DFT results

* Li2AgTaSe2S2 (Fmm2): PBEsol volume 23.0 Å³/atom
* LaRu4Sb12 (Im-3), -0.75% uniaxial strain along [001]: r2SCAN volume 23.8 Å³/atom
* CsSnI2Br (Pmmm), optimization started from an orthorhombic Pmmm cell: MACE-MPA-0 (machine-learned potential) volume 45.6 Å³/atom
* Sc3TiO (Pm-3m): LDA (remark: not the ground state; doubtful) volume 16.3 Å³/atom
* Ti3NbC2N2 (R-3m), at 9 GPa: SOGGA volume 9.6 Å³/atom
* Ga5NPAs3 (Cm), pressurized to 6 GPa: PET-OMat-S+D3(BJ) (machine-learned potential) volume 18.4 Å³/atom
* MgZnNa4Si2Se8 (Amm2): r2SCAN volume 26.6 Å³/atom
* HfTiCSi (Pm), +3% isotropic strain within the (100) plane: PBEsol volume 14.4 Å³/atom